DFT results

BaScAuTe₃ (Cmcm); HSEsol; calculated Eg 0.8 eV